{"formula": "Ca2F2Na2SeTe", "sg": "P4mm, tetragonal", "xc": "DFT (PBEsol)", "static dielectric constant κ": 15.9}